Computed values

We ran r2SCAN on an O atom (bonded to 1 In and 3 Zn; 2.61 Å from the defect) at an O vacancy holding two H (charge 0; as two H on metals; the missing O was bonded to 1 In and 2 Zn; nearest metals Zn at 1.9 Å, In at 2.1 Å, Zn at 2.1 Å, Zn at 2.8 Å and Zn at 3.0 Å) in amorphous In-Ga-Zn-O (In:Ga:Zn = 5:1:6) (remark: such values missed their lab check; a learned potential made the glass; includes a lasting rearrangement of the glass) and found that its nuclear quadrupole coupling constant C_Q of ¹⁷O is -1.86 MHz and its asymmetry parameter of the nuclear quadrupole interaction is 0.58.

We ran LAK on r²SCAN geometries on an O atom (bonded to 4 In; 3.77 Å from the defect) at interstitial H (charge -1; as a hydroxyl; nearest metals In at 2.5 Å, In at 2.6 Å, Ga at 2.6 Å, In at 2.6 Å and In at 2.8 Å) in amorphous In-Ga-Zn-O (In:Ga:Zn = 3:2:1) (remark: such values missed their lab check; a learned potential made the glass; it may ionize in a larger cell; metals trap two of the electrons, and in HSE06 such forms are almost never as stable as charge +1) and found that its nuclear quadrupole coupling constant C_Q of ¹⁷O is 1.59 MHz.

We ran r2SCAN on an O atom (neighbours Zn at 2.16 Å (which has 5 O), In at 2.27 Å (6 O), In at 2.28 Å (5 O), In at 2.28 Å (5 O), In at 2.34 Å (5 O); 2.38 Å from the defect) at an O vacancy holding one H (charge +1; as H on metal; the missing O was bonded to 3 In; nearest metals In at 2.0 Å, In at 2.3 Å, In at 2.4 Å, In at 3.1 Å and In at 3.2 Å) in a-In-Zn-O (cation ratio In:Zn = 2:1) (remark: such values missed their lab check; a learned potential made the glass; the structure isn't a minimum in HSE06; the sign means little, as η is near 1) and found that its nuclear quadrupole coupling constant C_Q of ¹⁷O is 1.79 MHz and its asymmetry parameter of the nuclear quadrupole interaction is 0.96.

When an O atom (bonded to 4 Zn at 1.95 to 2.01 Å) in amorphous In-Zn oxide (In:Zn = 1:5) (defect-free, quenched sample 4) is calculated with r²SCAN with semicore states (remark: such values missed their lab check; a learned potential made the glass), the nuclear quadrupole coupling constant C_Q of ¹⁷O is -1.23 MHz.

We ran HSE06 on r²SCAN geometries on an O atom (bonded to 1 In and 2 Ga; 2.85 Å from the defect) at an O vacancy holding one H (charge -1; as H on metal; the missing O was bonded to 1 In and 3 Ga; nearest metals Ga at 1.7 Å, Ga at 1.9 Å, Ga at 2.2 Å, In at 2.5 Å and Ga at 3.4 Å) in amorphous In-Ga oxide (In:Ga = 1:2) (remark: such values missed their lab check; a learned potential made the glass; it may ionize in a larger cell; metals trap two of the electrons, and in HSE06 such forms are almost never as stable as charge +1) and found that its nuclear quadrupole coupling constant C_Q of ¹⁷O is 5.12 MHz.

When an O atom (bonded to 3 Ga; 2.46 Å from the defect) at interstitial H (charge -1; as a hydroxyl; nearest metals Ga at 2.4 Å, Ga at 2.6 Å, Ga at 2.7 Å, Ga at 2.7 Å and Ga at 2.8 Å) in a-In-Ga-O (cation ratio In:Ga = 1:5) is calculated with LAK on r²SCAN geometries (remark: such values missed their lab check; a learned potential made the glass; metals trap two of the electrons, and in HSE06 such forms are almost never as stable as charge +1), the nuclear quadrupole coupling constant C_Q of ¹⁷O is 4.61 MHz.

When an O atom (bonded to 1 In, 2 Ga and 1 Zn; 3.91 Å from the defect) at interstitial H (charge -1; as H on metal; nearest metals Zn at 1.6 Å, Zn at 1.8 Å, Ga at 2.5 Å, Zn at 3.1 Å and Zn at 3.3 Å) in amorphous In-Ga-Zn-O (In:Ga:Zn = 1:3:6) is calculated with HSE06 on r²SCAN geometries (remark: such values missed their lab check; a learned potential made the glass; usually not the lowest form at this charge), the nuclear quadrupole coupling constant C_Q of ¹⁷O is 3.40 MHz.

We ran LAK on r²SCAN geometries on an O atom (bonded to 1 In, 2 Ga and 1 Zn; 3.35 Å from the defect) at interstitial H (charge +1; as a hydroxyl; nearest metals Ga at 2.4 Å, Ga at 2.5 Å, In at 2.7 Å, Ga at 2.9 Å and Ga at 3.0 Å) in amorphous In-Ga-Zn-O (In:Ga:Zn = 2:3:1) (remark: such values missed their lab check; a learned potential made the glass) and found that its nuclear quadrupole coupling constant C_Q of ¹⁷O is 2.08 MHz.

When an O atom (bonded to 2 Ga and 1 Zn; 3.08 Å from the defect) at an O vacancy (charge 0; the missing O was bonded to 2 Ga and 1 Zn; nearest metals Ga at 1.5 Å, Ga at 1.7 Å, Zn at 2.5 Å, Ga at 3.5 Å and Ga at 3.8 Å) in a-Ga-Zn-O (cation ratio Ga:Zn = 1:1) is calculated with LAK on r²SCAN geometries (remark: such values missed their lab check; a learned potential made the glass), the nuclear quadrupole coupling constant C_Q of ¹⁷O is 4.41 MHz.

We ran r2SCAN on an O atom (bonded to 3 In; 3.42 Å from the defect) at interstitial H (charge -1; as a hydroxyl; nearest metals Ga at 2.7 Å, Ga at 2.7 Å, In at 2.8 Å, In at 2.8 Å and Ga at 3.2 Å) in amorphous In-Ga oxide (In:Ga = 3:1) (remark: such values missed their lab check; a learned potential made the glass; metals trap two of the electrons, and in HSE06 such forms are almost never as stable as charge +1; includes a lasting rearrangement of the glass) and found that its nuclear quadrupole coupling constant C_Q of ¹⁷O is 4.35 MHz and its asymmetry parameter of the nuclear quadrupole interaction is 0.33.

We ran r2SCAN on an O atom (bonded to 1 Ga and 3 Zn; 2.44 Å from the defect) at interstitial H (charge +1; as a hydroxyl; nearest metals Zn at 2.3 Å, Zn at 2.6 Å, In at 2.7 Å, Ga at 2.7 Å and Zn at 2.7 Å) in a-InGaZnO₄ (cooling rate 270 K/ps) (remark: such values missed their lab check; a learned potential made the glass; the sign means little, as η is near 1) and found that its nuclear quadrupole coupling constant C_Q of ¹⁷O is -1.56 MHz and its asymmetry parameter of the nuclear quadrupole interaction is 0.92.

When an O atom (bonded to 2 In and 1 Zn; 3.61 Å from the defect) at interstitial H (charge +1; as a hydroxyl; nearest metals In at 2.4 Å, Zn at 2.4 Å, In at 2.7 Å, Zn at 2.7 Å and In at 2.7 Å) in amorphous In-Zn oxide (In:Zn = 1:1) is calculated with HSE06 on r²SCAN geometries (remark: such values missed their lab check; a learned potential made the glass), the nuclear quadrupole coupling constant C_Q of ¹⁷O is 4.71 MHz.

When an O atom (bonded to 3 Ga; 3.94 Å from the defect) at interstitial H (charge +1; as a hydroxyl; nearest metals Zn at 2.3 Å, Ga at 2.3 Å, Zn at 2.8 Å, Ga at 2.9 Å and Ga at 3.0 Å) in amorphous In-Ga-Zn oxide (In:Ga:Zn = 1:3:2) is calculated with HSE06 on r²SCAN geometries (remark: such values missed their lab check; a learned potential made the glass; includes a lasting rearrangement of the glass), the nuclear quadrupole coupling constant C_Q of ¹⁷O is 6.59 MHz.

When an O atom (neighbours Ga at 1.81 Å (which has 3 O), Ga at 1.84 Å (4 O), Zn at 1.98 Å (4 O); 2.88 Å from the defect) at an O vacancy holding one H (charge -1; as H on metal; the missing O was bonded to 2 In and 1 Ga; nearest metals In at 1.8 Å, In at 1.8 Å, Ga at 2.1 Å, In at 3.1 Å and Ga at 3.2 Å) in amorphous In-Ga-Zn-O (In:Ga:Zn = 4:2:3) is calculated with r2SCAN (remark: such values missed their lab check; a learned potential made the glass; it may ionize in a larger cell; metals trap two of the electrons, and in HSE06 such forms are almost never as stable as charge +1), the nuclear quadrupole coupling constant C_Q of ¹⁷O is 4.91 MHz and the asymmetry parameter of the nuclear quadrupole interaction is 0.72.

When an O atom (bonded to 3 In; 3.11 Å from the defect) at an O vacancy holding one H (charge -1; as H on metal; the missing O was bonded to 1 In and 2 Ga; nearest metals In at 1.7 Å, Ga at 1.9 Å, Ga at 2.4 Å, In at 3.2 Å and Ga at 3.4 Å) in a-In-Ga-O (cation ratio In:Ga = 2:1) is calculated with LAK on r²SCAN geometries (remark: such values missed their lab check; a learned potential made the glass; it may ionize in a larger cell; metals trap two of the electrons, and in HSE06 such forms are almost never as stable as charge +1), the nuclear quadrupole coupling constant C_Q of ¹⁷O is 4.08 MHz.

When an O atom (bonded to 1 In, 1 Ga and 2 Zn; 3.46 Å from the defect) at interstitial H (charge +1; as a hydroxyl; nearest metals Ga at 2.3 Å, Zn at 2.4 Å, Zn at 2.4 Å, Ga at 2.7 Å and Ga at 3.0 Å) in amorphous In-Ga-Zn oxide (In:Ga:Zn = 1:4:1) is calculated with HSE06 on r²SCAN geometries (remark: such values missed their lab check; a learned potential made the glass), the nuclear quadrupole coupling constant C_Q of ¹⁷O is 2.16 MHz.